First-principles data

At the DFT-PBEsol level, the (011) surface of TaPt [Pmma, No. 51] shows a surface energy σ of 2.5 J m⁻².
At the DFT (r2SCAN) level, niobium digermanide [Fddd, No. 70] shows an E_f of -0.3 eV/atom. Measurements on NbGe2 (hexagonal, P6222) find a formation enthalpy of -87.1 kJ/mol (298 K, derived from disproportionation temperature and thermodynamic data).
According to hybrid DFT (HSE06), chalcopyrite InGaAs2 has a calculated direct band gap of 0.86 eV and a calculated energy gap including spin-orbit interaction of 0.75 eV. When Ga0.5In0.5As (alloy) is measured, the band gap is 0.8 eV (polycrystal, 100 K, direct, n = 5e16 to 2.5e18 cm-3, photoconductivity). When Ga0.5In0.5As (alloy, F-43m) is measured, the band gap is 0.72 eV (polycrystal, 300 K, direct, n = 5e16 to 2.5e18 cm-3, photoconductivity).
According to DFT (r2SCAN), scandium tantalate [P2_1/c, No. 14] has a bulk modulus K of 205 GPa.
At the RPBE level, the (111) surface of Ta2ReB2 [Pmmn, No. 59] shows a RPBE adsorption energy of N of -1.63 eV.
According to r²SCAN+rVV10, Ti15S28 [P-3, No. 147] has a V/N of 19 A^3/atom.
At the r²SCAN+rVV10 level, Ba3VSe5 [P-3c1] shows a shear elastic modulus of 24 GPa and a Young's modulus of elasticity of 61 GPa.
According to HSEsol, RbCd18Zn17Se35Cl [Pm] has a calculated electronic band gap of 1.6 eV.
At the DFT (r2SCAN) level, Zr2N2Po [I4/mmm, No. 139] shows a shear elastic modulus of 43 GPa and a Young's modulus of elasticity of 114 GPa.
According to DFT (r2SCAN), KGaH3 [P2_1/c, No. 14] has a V/N of 17 A^3/atom.
According to DFT (r2SCAN), the (10-10) surface of Ta3C2 [P63mc] has a surface energy σ of 2.6 J m⁻².
According to r²SCANh, DyZnAsO [R-3m] (remark: 4f levels left out) has a calculated direct band gap of 1.55 eV and a calculated energy gap including spin-orbit interaction of 1.35 eV.